First-principles data

| formula | system | functional | remark | result |
|---|---|---|---|---|
| splitting of SiI3CH3* into CH3* + SiI3* on the mixed silicon/titanium-terminated Ti5Si3(0001) surface | - | RPBE//rev-vdW-DF2 | not checked against measurements; the program warned about an electronic state | reaction energy (each species adsorbed separately) -2.01 eV |
| dissociation of adsorbed SiHI2 into SiI2* and H* on Si-terminated Mo5Si3(110) | - | RPBE//rev-vdW-DF2 | not checked against measurements | reaction energy (each species adsorbed separately) -0.16 eV |
| amorphous La2Si2O7 network | reaction Si-O + CH3OH → Si-OCH3 + H-O of one molecule with one Si-O bond, 3-bond average, typical sites | rev-vdW-DF2 on r²SCAN+rVV10 geometries | the same calculation in r2SCAN+rVV10 missed its lab check on reaction energies; a learned potential made the glass; the search is unsure in glasses with a metal | reaction energy (from the free gas and the empty glass, negative if favourable) 1.44 eV |
| amorphous SrTiO3 network | reaction Ti-O + NH3 → Ti-NH2 + H-O of one molecule with one Ti-O bond, 3-bond average, typical sites | r²SCAN+rVV10 | this method missed its lab check on reaction energies; a learned potential made the glass; the search is unsure in glasses with a metal; at some sites the attacked bond doesn't fully break | reaction energy (from the free gas and the empty glass, negative if favourable) 1.20 eV |
| dissociation of SiHF3* into SiF3* and H* on the Si-terminated HfSi(210) surface (lattice parameters b < c < a) | - | RPBE//rev-vdW-DF2 | not checked against measurements | reaction energy (each species adsorbed separately) 0.04 eV |
| MoSi2(110) surface step SiBr3N(CH3)2(a) → SiBr2N(CH3)2(a) + Br(a) (tetragonal phase, Mo/Si-terminated) | - | RPBE//rev-vdW-DF2 | not checked against measurements; an adsorbate has partly split | reaction energy (each species adsorbed separately) -0.38 eV |
| amorphous Ta2O5 with 4.7 OH per nm² | reaction O-H* + O-Ta(NtBu)(NEt2)2* → (O)2Ta(NtBu)(NEt2)* + HNEt2 (later ligand exchange; following O-H* + Ta(NtBu)(NEt2)3 → O-Ta(NtBu)(NEt2)2* + HNEt2; the grafted Ta is bonded to one O of the surface), 1.27 nm² cell | ωB97M-V//r²SCAN+rVV10 | not checked against measurements; may be largely strain; one patch of a glass that a learned potential made; other bonds change too; the starting surface has a lower form | reaction energy (to the separated products) 0.39 eV; reaction energy (to the adsorbed products, before desorption) -0.34 eV; desorption energy of the gaseous product 0.73 eV |
| amorphous Zn2SiO4 network | reaction Si-O + NH3 → Si-NH2 + H-O of one molecule with one Si-O bond, for a representative 1.63 Å bond between the Si under attack (bound to 4 O) and the leaving-group O (bound to 1 Si and 2 Zn, at 124° and 129° to the bond) | r²SCAN+rVV10 | this method missed its lab check on reaction energies; a learned potential made the glass; other bonds change too; the search is unsure in glasses with a metal; the attacked bond doesn't fully break; counted from a lower form of the glass | reaction energy (from the free gas and the empty glass, negative if favourable) 1.38 eV |
| decomposition of surface-bound RhCl2 to surface-bound RhCl and Cl on Rh(211) with 3.7 coadsorbed P atoms per nm² | surface cell area 1.07 nm² | optB88-vdW//rev-vdW-DF2 | this method puts whole depositions too far uphill | reaction energy (each species adsorbed separately) -0.44 eV |
| dissociation of adsorbed cyclo[C(CH2CH3)(SiCl2)CHCHCHCH] into adsorbed EtCp and SiCl2 on the Co/Si-terminated (110) surface of CoSi2 | - | rev-vdW-DF2 | not checked against measurements | reaction energy (each species adsorbed separately) 0.10 eV |
| reaction Sc(cyclo[CCHCHCHCH])Cp2* → ScCp2* + cyclo[CCHCHCHCH]* on Sc/Si-terminated ScSi(010) (axes c < a < b) | - | RPBE//rev-vdW-DF2 | this method puts whole depositions too far uphill; an adsorbate's ring lies on the surface, and has nearly left its metal | reaction energy (each species adsorbed separately) -0.25 eV |
| OH-terminated α-Al2O3(0001) with a bridging-OH coverage of 15.3 per nm² | reaction O-H* + VCl4 → O-VCl3* + HCl (first ligand exchange), 1.37 nm² surface cell | RPBE//r²SCAN+rVV10 | not checked against measurements | reaction energy (from the separated reactants to the separated products, at the best site found) -0.23 eV |
| CH3OH* → CH3* + OH* on Mo(321) precovered with 6.3 I atoms/nm² | surface cell area 1.11 nm² | rev-vdW-DF2 | not checked against measurements | reaction energy (each species adsorbed separately) -1.33 eV |
| the reaction CH3CH(CH2)CH3* → CH3C(CH2)CH3* + H* on Al-terminated θ-CuAl2(001) precovered with 8.2 N per nm² | 1.46 nm² cell | RPBE//rev-vdW-DF2 | not checked against measurements; the surface itself rearranges; the layer rearranges into a higher form than its reference, and a lower one may exist; the layer rearranges into a lower form than its reference; the layer has a lower arrangement that the search missed; the search may have missed a lower arrangement of the layer; may include a further rebuilding of the surface | reaction energy (each species adsorbed separately) 0.26 eV |
| amorphous SiO2 slab terminated with OH at an areal density of 4.1 nm⁻² | etch step (*O)2SiF2 + HCl(g) + NH3(g) → (*O)SiClF2 + *OH + NH3(g) (HCl breaking the Si-O back bond, with NH3 as the proton's relay; once the site has reacted with 1 HF), cleavage of the 1.61 Å bond of the Si initially coordinated by F at 1.57 and 1.58 Å and O at 1.60 and 1.61 Å, cell area 1.45 nm² | RPBE//r²SCAN+rVV10 | not checked against measurements; one patch of a glass that a learned potential made; one site of one small amorphous model; the product is barely a minimum; the surface is metastable, as it has a lower form | reaction energy (from the separated reactants to the adsorbed products, before desorption) -0.17 eV; desorption energy of the gaseous product 0.23 eV |
| Si3H8* → SiH3SiH2* + SiH3* step on Si-terminated C54 TiSi2(111) at a N(CH3)2 pre-coverage of 3.7 nm⁻² | surface cell area 1.36 nm² | rev-vdW-DF2 | not checked against measurements; an adsorbed state may be short-lived; it may split as it lands | reaction energy (each species adsorbed separately) -0.04 eV |
| the reaction N2H4* → NH2NH* + H* on Ir(211) precovered with 1.6 (EtCp) per nm² | 1.82 nm² cell | RPBE//rev-vdW-DF2 | not checked against measurements | reaction energy (each species adsorbed separately) -0.70 eV |
| α-AlF3(01-12) at its fivefold site | ligand transfer F* + BCl3 → Cl* + BFCl2, which hands Cl to a top Al atom (originally bonded to 5 F; already with 1 Cl in place of as many F), 1.92 nm² cell | r²SCAN+rVV10 | not checked against measurements; other bonds change too; the ligand ends on another atom | reaction energy (from the separated reactants to the separated products) -0.26 eV |
| reaction Al(dmap)Cl2* → Al(dmap)Cl* + Cl* on Al-terminated Ni2Al3(10-11) | dmap: 1-dimethylamino-2-propoxide | optB88-vdW//rev-vdW-DF2 | this method puts whole depositions too far uphill | reaction energy (each species adsorbed separately) -0.40 eV |
| InP(001)-2×2:H | reaction In(CH3)3(g) + H* → In(CH3)2* + CH4(g) (exchange with a surface group; the molecule's C atom bonds to the surface group's H atom, and the rest of the molecule stays on the surface) at a surface P atom, a single H on every dimer, surface cell of 1.39 nm² | r²SCAN+rVV10 | not checked against measurements | reaction energy (from the separated reactants to the separated products, at the best site found) -1.75 eV; reaction energy (from the separated reactants to the adsorbed products, before desorption) -1.91 eV; desorption energy of the gaseous product 0.23 eV |
| reaction Zr(MeCp)2* → Zr(cyclo[C(CH2)CHCHCHCH])(MeCp)* + H* on Al-terminated D023-ZrAl3(110) | - | RPBE//rev-vdW-DF2 | this method puts whole depositions too far uphill | reaction energy (each species adsorbed separately) 0.62 eV |
| F-terminated bixbyite In2O3(111) (3.4 F nm⁻²) | ligand transfer F* + AlH(CH3)2 → H* + AlF(CH3)2, which hands H to a top In atom (originally bonded to 3 O and 3 F), 1.78 nm² surface cell | ωB97M-V//r²SCAN+rVV10 | not checked against measurements | reaction energy (from the separated reactants to the separated products) -0.26 eV; reaction energy (from the separated reactants to the adsorbed products, before desorption) -1.71 eV; desorption energy of the gaseous product 1.45 eV |
| amorphous GeO2 network | reaction Ge-O + HCl → Ge-Cl + H-O of one molecule with one Ge-O bond, attack on the Ge of an GeO4 unit at one 1.75 Å bond chosen for a low saddle point, leaving O shared by 2 Ge with a bridging angle of 119° | PBE0-D3(BJ) on r²SCAN+rVV10 geometries | the same calculation in r2SCAN+rVV10 missed its lab check on reaction energies; a learned potential made the glass | reaction energy (from the free gas and the empty glass, negative if favourable) -0.34 eV |
| hydroxylated m-HfO2(001) surface with 7.6 nm⁻² of bridging OH | reaction O-H* + O-TiCl3* → (O)2TiCl2* + HCl (later ligand exchange; following O-H* + TiCl4 → O-TiCl3* + HCl; the grafted Ti is bonded to two O and one OH of the surface), 1.06 nm² supercell | r²SCAN+rVV10 | not checked against measurements | reaction energy (to the separated products) 2.18 eV; reaction energy (to the separated products, at the best site found) 0.92 eV |
| a-SiO_x with x = 1.75 (simulation cell: Si40O70) | reaction Si-Si + H2 → Si-H + H-Si of one molecule with one Si-Si bond, at a 2.35 Å bond chosen as representative, where the Si under attack is bound to 3 O and 1 Si and the departing Si to 3 O and 1 Si, the latter's back bonds at 105°, 112° and 116° to the bond | r²SCAN+rVV10 | this method missed its lab check on reaction energies; the glass is a bond-switching model | reaction energy (from the free gas and the empty glass, negative if favourable) 0.10 eV |
| CH3C(CH3)NH* dissociation to CH3C(CH2)NH* + H* on the HfN(100) surface exposing both Hf and N | - | RPBE//rev-vdW-DF2 | not checked against measurements | reaction energy (each species adsorbed separately) -0.50 eV |
| reaction Ni(dmap)* + H* → Ni* + Hdmap* on Ni/Si-terminated NiSi(010) (axes b < a < c) | Hdmap: 1-dimethylamino-2-propanol, dmap: 1-dimethylamino-2-propoxide | r²SCAN+rVV10//rev-vdW-DF2 | this method puts whole depositions too far uphill | reaction energy (each species adsorbed separately) 1.71 eV |
| reaction Si2H6* + Cl* → SiH3SiH2* + HCl* on Ni-terminated δ-Ni2Si(100) (axes b < a < c) precovered with 5.7 Cl per nm² | surface cell area 1.05 nm² | r²SCAN+rVV10//rev-vdW-DF2 | not checked against measurements; the layer rearranges into a higher form than its reference, and a lower one may exist; it may split as it lands; an adsorbed state may be short-lived; an adsorbate has partly split | reaction energy (each species adsorbed separately) -0.14 eV |
| the reaction Al(CH3)3* → Al(CH3)2* + CH3* on Al-terminated RuAl(100) precovered with 5.6 Cl per nm² | 1.07 nm² cell | r²SCAN+rVV10//rev-vdW-DF2 | this method puts whole depositions too far uphill; the search may have missed a lower arrangement of the layer | reaction energy (each species adsorbed separately) -0.02 eV |
| clean InAs(001)-β2(2×4) | reaction Si2H6(g) → SiH3* + SiH3* (dissociative adsorption; SiH3 goes to the In atom and SiH3 to the As atom) at a threefold atom at the trench's edge and the dimer atom that it bears (bare In and bare As), 2.96 nm² surface cell | r²SCAN+rVV10 | not checked against measurements; the path's product lies well above the lowest | reaction energy (from the separated reactants to the product) 0.10 eV |
| *Ni(C2H4)Cl → *NiCl + *C2H4 on the Al-terminated (100) facet of NiAl | - | RPBE//rev-vdW-DF2 | this method puts whole depositions too far uphill | reaction energy (each species adsorbed separately) -0.37 eV |
| hydrogenated amorphous silicon, with 10% H (modelled as H12Si108) | reaction Si-H + CH3OH → Si-OCH3 + H2 of one molecule with one Si-H bond, at one 1.5 Å bond picked for a low transition state, with the attacked Si bonded to H at 1.50, Si at 2.32, Si at 2.36 and Si at 2.37 Å, and the leaving H to 1 Si | PBE0-D3(BJ) on r²SCAN+rVV10 geometries | the same calculation in r2SCAN+rVV10 missed its lab check on reaction energies; a learned potential made the glass; some cells of the glass have a lower form | reaction energy (from the free gas and the empty glass, with the by-product removed to the gas, negative if favourable) -0.63 eV |